First-principles data

PBEsol run on Sr2ZnS3 (Pnma) finished: formation enthalpy = -1.72 eV per atom
r²SCAN run on MnPdO4 (P21/c) finished: formation enthalpy = -1.21 eV per atom
r²SCAN run on AgCrSe2 (R3m) finished: formation enthalpy = -0.58 eV per atom
r²SCAN run on CaLaPt2P2 (P-3m1) finished: formation enthalpy = -1.41 eV per atom
r²SCAN run on La2MgIrO6 (P21/c) finished: formation enthalpy = -2.77 eV per atom
r²SCAN run on Gd3BiO3 (C2/m) finished: formation enthalpy = -2.96 eV per atom
r2SCAN+U run on CaLaMnWO6 (Pc) finished: formation enthalpy = -2.87 eV per atom
r²SCAN run on Ag2SiS3 (P21/c) finished: formation enthalpy = -0.47 eV per atom
r²SCAN run on Ca2Al3Ge (R-3m) finished: formation enthalpy = -0.41 eV per atom
PBEsol run on HfTi4N (C2/c) finished: formation enthalpy = -0.69 eV per atom
r²SCAN run on NaPrZn7Al (Pmm2) finished: formation enthalpy = -0.19 eV per atom
r²SCAN run on SrRuO4 (I41/a) finished: formation enthalpy = -1.82 eV per atom
r²SCAN run on Sr4GaSi3 (Amm2) finished: formation enthalpy = -0.56 eV per atom
r2SCAN+U run on CuAu2RuO4 (P2/m) finished: formation enthalpy = -0.69 eV per atom
HSE06 run on perovskite LuGaO3 (Pnma) finished: formation enthalpy = -2.80 eV per atom
r²SCAN run on Nb5Ge3B (P63/mcm) finished: formation enthalpy = -0.63 eV per atom
HSE06 run on Y3GaS2 (Immm) finished: formation enthalpy = -1.72 eV per atom
r²SCAN run on Cr3MnGa2 (P4mm) finished: formation enthalpy = -0.09 eV per atom
r²SCAN run on ScGa2 (Imma) finished: formation enthalpy = -0.62 eV per atom
r²SCAN run on PtSbSe (P213) finished: formation enthalpy = -0.47 eV per atom
r2SCAN+rVV10 run on Cu4TeS3 (Pmn21) finished: formation enthalpy = -0.21 eV per atom
r²SCAN run on CaSc4Si3O13 (P63) finished: formation enthalpy = -3.44 eV per atom
r²SCAN run on Ba4Rh3C5 (C2/m) finished: formation enthalpy = -0.20 eV per atom
r2SCAN+rVV10 run on TlTeI3 (P1) finished: formation enthalpy = -0.32 eV per atom